[binary-encounter-Bethe (BEB) theory on Hartree-Fock orbitals with an ωB97M-V threshold] gaseous Sb(OEt)2, name: diethoxoantimony (remark: not checked against measurements): total cross section for ionization by electron impact at 8 eV = 0.104 Å², total cross section for ionization by electron impact at 10 eV = 0.471 Å², total cross section for ionization by electron impact at 12 eV = 0.887 Å², total cross section for ionization by electron impact at 15 eV = 2.33 Å², total cross section for ionization by electron impact at 20 eV = 5.90 Å², total cross section for ionization by electron impact at 30 eV = 11.5 Å²